r2SCAN shifted to the HSE06 gap run on Na2Ca2F7 (space group P-4m2) finished: direct absorption at 589 nm = 9.4 per μm
r2SCAN run on Ru2CuBa3O9 (space group C2/m) finished: mean field temperature = 391 K
r2SCAN run on InAuPdBa (space group R3m) finished: field gradient Vzz (Au) = 29.4 ×10²¹ V/m², field gradient's asymmetry (Au) = 0.00, quadrupole coupling size (Au) = 388 MHz, highest NQR line (Au) = 194 MHz
r2SCAN + SOC run on Fe11VY (space group Imm2) finished: orbital moments (spins along c, Y) = -0.007 μB, orbital moments (spins along b, Y) = -0.007 μB
r2SCAN run on Cd2CeK3O6 (space group C2/m) finished: volume = 15.8 Å³ per atom
r2SCAN with HSE06 band edges run on W2O11P2 (space group Pnma), tungsten interstitial, at the chemical potential limit most favorable to the defect finished: formation energy with Fermi level at valence band top (charge +4) = -8.02 eV, formation energy with Fermi level at valence band top (charge +3) = -5.30 eV
r2SCAN with HSE06 band edges run on LiTaF6 (lithium hexafluorotantalate) (space group R-3), hafnium incorporated on the tantalum sublattice, at the chemical potential limit most favorable to the defect (remark: further charges may be stable) finished: formation energy with Fermi level at valence band top (charge 0) = 0.80 eV, formation energy with Fermi level at valence band top (charge -1) = 4.77 eV
r2SCAN with HSE06's shift run on As7Te28Se65 glass (at.%) finished: calculated Tauc gap = 1.128 eV, refractive index at 1550 nm = 3.112
r2SCAN + SOC run on Rh6NiCr2 (space group Fmmm) finished: magnetic anisotropy constant = 0.50 MJ/m³, magnetic anisotropy energy = 0.12 meV per magnetic atom
HSE06 run on La5B4N9 (space group Pbcm), mobile electrons finished: Seebeck coefficient at 600 K (doping 1e+18 per cm³) = -648 μV/K, Seebeck coefficient at 600 K (doping 1e+19 per cm³) = -450 μV/K, Seebeck coefficient at 600 K (doping 1e+20 per cm³) = -257 μV/K, Seebeck coefficient at 600 K (doping 1e+21 per cm³) = -87 μV/K
r2SCAN+rVV10 run on film of TaO2(100) on LiPd(0001) (remark: the work of separation and contact potential missed their lab checks) finished: contact potential = 0.56 eV
r2SCAN run on Gd2CF2 (space group P-3m1) finished: rms displacement at 298 K (Gd, c) = 0.065 Å, rms displacement at 298 K (Gd, perpendicular to c) = 0.067 Å, rms displacement at 298 K (C, c) = 0.082 Å, rms displacement at 298 K (C, perpendicular to c) = 0.078 Å, rms displacement at 298 K (F, c) = 0.087 Å, rms displacement at 298 K (F, perpendicular to c) = 0.089 Å